According to r²SCAN with HSE06's shift, amorphous Al43Y38Hf19 oxide (remark: a learned potential made the glass) has a calculated E_Tauc of 5.806 eV and a real part of the refractive index at 633 nm of 1.877.
At the r²SCAN with HSE06's shift level, amorphous Sb₃₄Te₃₄Se₃₂ (remark: a learned potential made the glass; this method failed a lab check: Tauc gap, between like materials) shows a calculated E_Tauc of 0.816 eV.